Crystal	Symmetry	System	Functional	Bulk modulus [GPa]
ScInSe3	R3m	on the lattice of YInSe3	PET-OMAD-S+D3(BJ) (machine-learned potential)	22
Cr5Ga2C3	R-3m	-	PET-OMat-S (machine-learned potential)	171